In$_7$Rb (space group R$\bar{3}$m) by r²SCAN → formation energy per atom -0.1 eV per atom
Au$_2$S (space group Pn$\bar{3}$m) by r²SCAN → formation energy per atom -0.1 eV per atom